According to rev-vdW-DF2, CH2OH adsorbed on Mo(110) with an Cl precoverage of 8.9 nm⁻² (1.12 nm² cell) (remark: the layer rearranges into a higher form than its reference, and a lower one may exist) has a shortest C–Mo bond length between adsorbate and surface of 2.28 Å, a shortest O–Mo bond length between adsorbate and surface of 2.17 Å, a C–H bond distance in the adsorbate of 1.10 Å, a C–O bond distance in the adsorbate of 1.47 Å and an O–H bond distance in the adsorbate of 0.99 Å.